Compound, Space group, Case, Functional, Calculated smallest direct gap [eV]
Y₂CI₂, "R3̄m, no. 166", "free-standing 2D crystal, 1 monolayer", DFT-LDA, 0.794